DFT results

* α-quartz SiO2 in P3221, interstitial Na, net spin 1 μB at charge 0 and 0 μB at charge -1, in a metastable form at charge -1: r2SCAN meta-GGA (remark: one charge is never the lowest (negative U)) mass-weighted displacement ΔQ between charge states 0 and -1 7.10 amu^½ Å, largest single-atom relaxation between charge states 0 and -1 1.06 Å
* a 3-atom Sn cluster on Co(0001), lowest form found, unreacted with the surface: r2SCAN+rVV10 (remark: this method missed its lab check) island binding energy per atom with respect to well-separated adatoms (> 0 if bound) 0.08 eV, adatom detachment energy (one atom, final state an isolated adatom) 0.17 eV, average energy per atom needed to remove all atoms of the cluster from the surface to vacuum as free atoms 4.31 eV
* InGaZnO₄ (amorphous, low density, 5.24 g/cm³), Ga atom (bonded to 4 O; 3.43 Å from the defect) at interstitial H (charge +1; as a hydroxyl; nearest metals Zn at 2.5 Å, In at 2.7 Å, Ga at 3.2 Å, Ga at 3.4 Å and Zn at 3.5 Å): HSE06 on r2SCAN geometries (remark: such values missed their lab check; a learned potential made the glass) C_Q(⁷¹Ga) 19.7 MHz
* hexagonal La₂O₃, Ge_La defect, global-minimum configuration found for each charge state: r2SCAN meta-GGA (remark: not checked against measurements) (-1/-3) defect level above the top of the valence band 3.77 eV, rate of change with pressure of ET − EV for the (-1/-3) level 31 meV/GPa, d[EC − ε(-1/-3)]/dP -29 meV/GPa